Ca$_2$SnPb$_3$Te$_6$ (C2, No. 5) was studied in LDA (remark: doubtful), where its electron effective mass equals 0.13 m_e.
Within vdW-DF2, GaB$_2$N$_2$P (I$\bar{4}$m2, No. 119) is found to have an electron effective mass of 0.45 m_e.